{"formula": "F loss from SiCl3F* to give SiCl3* and F* on the Si-terminated (210) facet of HfSi (axis convention b < c < a)", "xc": "harmonic transition-state theory on r2SCAN+rVV10//rev-vdW-DF2", "remark": "the same calculation in rev-vdW-DF2 missed its lab check on barriers; the path may rise further; only an estimate, as no saddle converged; further bonds break past the saddle", "log10 of the forward rate constant in s⁻¹ (200 °C)": 11.3, "log10 of the forward rate constant in s⁻¹ (300 °C)": 11.4, "log10 of the forward rate constant in s⁻¹ (400 °C)": 11.5, "log10 of the backward rate constant in s⁻¹ (300 °C, per site at unit coverages)": -3.2, "log10 of the reaction probability per collision from the gas (300 °C)": -0.1}